DFT results

| compound | space group | system | method | remark | result |
|---|---|---|---|---|---|
| beta-SiC | - | Ba_C, charge +4, no free-carrier scattering, 1e20 defects/cm³ | PBEsol (partly with r2SCAN force constants) + T-matrix and Boltzmann transport | the same calculation in r2SCAN missed its lab check on dopants that give free carriers; the defect's scattering is probably a little low; from a small supercell, whose images affect the defect strongly | average inverse relaxation time for phonon-defect scattering at 2 THz 1400 ns⁻¹; average inverse relaxation time for phonon-defect scattering at 3 THz 14 ns⁻¹; average inverse relaxation time for phonon-defect scattering at 4 THz 18 ns⁻¹; average inverse relaxation time for phonon-defect scattering at 6 THz 56 ns⁻¹; average inverse relaxation time for phonon-defect scattering at 8 THz 190 ns⁻¹; average inverse relaxation time for phonon-defect scattering at 12 THz 200 ns⁻¹ |
| beta-Ga2O3 | C2/m | As on Ga's site, octahedral Ga site, charge +2, no free-carrier scattering, 1e20 defects/cm³ | r2SCAN + T-matrix and Boltzmann transport | this method missed its lab check on dopants that give free carriers; the defect's scattering is probably a little low | average inverse relaxation time for phonon-defect scattering at 1.5 THz 0.74 ns⁻¹; average inverse relaxation time for phonon-defect scattering at 2 THz 4.0 ns⁻¹; average inverse relaxation time for phonon-defect scattering at 3 THz 16 ns⁻¹; average inverse relaxation time for phonon-defect scattering at 4 THz 49 ns⁻¹; average inverse relaxation time for phonon-defect scattering at 6 THz 61 ns⁻¹ |
| β-Si₃N₄ | - | As_Si, charge -1, As relaxed off the site, like an interstitial beside a vacancy, no free-carrier scattering, 1e20 defects/cm³ | HSE06 (partly with r2SCAN force constants) + T-matrix and Boltzmann transport | the same calculation in r2SCAN missed its lab check on dopants that give free carriers; the defect's scattering is probably a little low; this method makes the pure crystal's conductivity far too high | average inverse relaxation time for phonon-defect scattering at 2 THz 1.2 ns⁻¹; average inverse relaxation time for phonon-defect scattering at 3 THz 12 ns⁻¹; average inverse relaxation time for phonon-defect scattering at 4 THz 81 ns⁻¹; average inverse relaxation time for phonon-defect scattering at 6 THz 160 ns⁻¹; average inverse relaxation time for phonon-defect scattering at 8 THz 170 ns⁻¹; average inverse relaxation time for phonon-defect scattering at 12 THz 140 ns⁻¹ |
| diamond (C) | - | Ni_C, charge -1, 3 unpaired electrons, no free-carrier scattering, 1e20 defects/cm³ | PBEsol (partly with r2SCAN force constants) + T-matrix and Boltzmann transport | the same calculation in r2SCAN missed its lab check on dopants that give free carriers; leaves out scattering by the defect's spin or reorientation; from a small supercell, whose images affect the defect strongly | average inverse relaxation time for phonon-defect scattering at 4 THz 1.4 ns⁻¹; average inverse relaxation time for phonon-defect scattering at 6 THz 24 ns⁻¹; average inverse relaxation time for phonon-defect scattering at 8 THz 690 ns⁻¹; average inverse relaxation time for phonon-defect scattering at 12 THz 61 ns⁻¹; average inverse relaxation time for phonon-defect scattering at 16 THz 110 ns⁻¹; average inverse relaxation time for phonon-defect scattering at 24 THz 100 ns⁻¹ |
| AlN | - | P_Al, charge +2, no free-carrier scattering, 1e20 defects/cm³ | r2SCAN + T-matrix and Boltzmann transport | this method missed its lab check on dopants that give free carriers; the defect's scattering is probably a little low | average inverse relaxation time for phonon-defect scattering at 2 THz 0.044 ns⁻¹; average inverse relaxation time for phonon-defect scattering at 3 THz 0.30 ns⁻¹; average inverse relaxation time for phonon-defect scattering at 4 THz 1.2 ns⁻¹; average inverse relaxation time for phonon-defect scattering at 6 THz 10 ns⁻¹; average inverse relaxation time for phonon-defect scattering at 8 THz 53 ns⁻¹; average inverse relaxation time for phonon-defect scattering at 12 THz 65 ns⁻¹ |
| ZnO | - | La_Zn, charge +1, no free-carrier scattering, 1e20 defects/cm³ | PBEsol (partly with r2SCAN force constants) + T-matrix and Boltzmann transport | the same calculation in r2SCAN missed its lab check on dopants that give free carriers; the defect's scattering is probably a little low | average inverse relaxation time for phonon-defect scattering at 1.5 THz 130 ns⁻¹; average inverse relaxation time for phonon-defect scattering at 2 THz 110 ns⁻¹; average inverse relaxation time for phonon-defect scattering at 3 THz 56 ns⁻¹; average inverse relaxation time for phonon-defect scattering at 4 THz 34 ns⁻¹ |
| zinc-blende GaAs | F-43m | interstitial Al, charge +1, no free-carrier scattering, 1e20 defects/cm³ | PBEsol (partly with r2SCAN force constants) + T-matrix and Boltzmann transport | the same calculation in r2SCAN missed its lab check on dopants that give free carriers; the defect's scattering is probably a little low | average inverse relaxation time for phonon-defect scattering at 0.5 THz 0.051 ns⁻¹; average inverse relaxation time for phonon-defect scattering at 1 THz 1.3 ns⁻¹; average inverse relaxation time for phonon-defect scattering at 1.5 THz 44 ns⁻¹; average inverse relaxation time for phonon-defect scattering at 2 THz 67 ns⁻¹; average inverse relaxation time for phonon-defect scattering at 3 THz 54 ns⁻¹; average inverse relaxation time for phonon-defect scattering at 4 THz 55 ns⁻¹ |
| InP | - | Co_In, charge -1, 3 unpaired electrons, no free-carrier scattering, 1e20 defects/cm³ | PBEsol (partly with r2SCAN force constants) + T-matrix and Boltzmann transport | the same calculation in r2SCAN missed its lab check on dopants that give free carriers; the defect's scattering is probably a little low; leaves out scattering by the defect's spin or reorientation | average inverse relaxation time for phonon-defect scattering at 0.5 THz 0.029 ns⁻¹; average inverse relaxation time for phonon-defect scattering at 1 THz 0.86 ns⁻¹; average inverse relaxation time for phonon-defect scattering at 1.5 THz 10 ns⁻¹; average inverse relaxation time for phonon-defect scattering at 2 THz 45 ns⁻¹; average inverse relaxation time for phonon-defect scattering at 3 THz 100 ns⁻¹ |